Calculated properties

According to r2SCAN-L, Mg3Sc2Ru (P4/mmm, No. 123) has a ΔHf of -0.28 eV atom⁻¹.
According to PET-OMat-S (machine-learned potential), Lu4InGaN6 (P2/m) has a lowest zone-centre optic mode frequency (negative when imaginary) of 15.73 cm-1.
At the GGA-PBEsol level, MgPdF6 (Fm-3m, No. 225) shows a lowest zone-centre optic mode frequency (negative when imaginary) of -90.60 cm-1, an average high-frequency dielectric constant of 2.526, a zero-frequency electronic refractive index (directional average) of 1.589 and a ne − no of 0.000.
According to r2SCAN meta-GGA, KNaCu2Se2 (P-3m1, No. 164) has an electron effective mass of 0.11 m0.